Calculations on tetragonal Mg4LaSi3 (space group #123) with r2SCAN+SOC yield a near-Fermi-level density of states (DOS, window half-width ≈ 0.2 eV) of 0.291 states/eV per atom.